Simulation summary

compound, system, method, remark, mean nearest-neighbor distance of Nb [Å], shortest nearest-neighbor distance of Nb [Å], longest nearest-neighbor distance of Nb [Å], displacement of Nb from the lattice site [Å], magnetic moment per dopant [μB], mean nearest-neighbor distance of the replaced atom in the undoped host [Å]
HfS2 (P-3m1) with 4.17% of the Hf sites occupied by Nb (6.2×10²⁰ cm⁻³), "bulk layered crystal, periodic array of neutral dopants, at the undoped r2SCAN+rVV10 lattice, site symmetry 2/m", r2SCAN+rVV10, "not checked against measurements; another form is close in energy, and other methods may prefer it", 2.512, 2.478, 2.529, 0.00, 1, 2.539